Computed values

Crystal & Symmetry & System & Method & Result \\
\hline
ordered Ta$_{0.5}$Nb$_{0.5}$O$_2$ & I4$_1$/a & - & r2SCAN meta-GGA & density 7.95 g/cm³; energy above competing phases 59 meV/atom; cohesive energy 7.11 eV/atom \\
Cr$_2$Ag$_5$F$_{12}$ & P-1 & - & HSE06 hybrid DFT & computed band gap 0.00 eV \\
Li2SrHfF8 & I-4 & no spin & r2SCAN+U & formation energy -3.86 eV/atom \\
ordered HgTe$_{0.75}$Se$_{0.25}$ & Pmn2$_1$ & - & r2SCAN+rVV10 & density 7.89 g/cm³; energy above competing phases 16 meV/atom; cohesive energy 1.82 eV/atom; states at Fermi level 0.00 per eV per atom \\
Cu2GeTeSe2 & Cmc21 & - & HSEsol & computed least direct gap 1.01 eV; density 5.93 g/cm³; energy above competing phases 10 meV/atom \\
Bi$_2$Sn$_2$Cd & I4/mmm & - & r2SCAN+rVV10 & formation energy 0.27 eV/atom \\
MoP$_2$O$_7$ & C2 & - & r2SCAN+U & largest atomic moment 1.13 μB; magnetisation 0.00 T; lead of parallel spins over the best other order -3 meV per magnetic atom \\
Al$_2$Ga$_4$O$_9$ & P-3c1 & - & HSE06 hybrid DFT & computed least direct gap 5.70 eV; computed band gap with spin-orbit coupling 5.56 eV \\
Be$_4$Pt$_5$Na & Pmmm & spin-orbit: if heavy & the Boltzmann equation for a metal (r2SCAN, scaled by Ziman's formula, with PBEsol's spin-orbit correction) & phonon-limited resistivity at 77 K by Ziman's formula in r2SCAN, with any correction for spin-orbit coupling 2.28 μΩ cm \\
Pt$_3$GdSi(110) & P4mm & - & r2SCAN+rVV10 & surface energy 1.82 J/m2 \\
YIn3N4 & Cm & - & evGW0 from r2SCAN & least direct gap by evGW0 1.38 eV \\
CuGeAsS & Pca21 & - & r2SCAN+rVV10 & computed Kane energy of the transition across the least direct gap 1.73 eV \\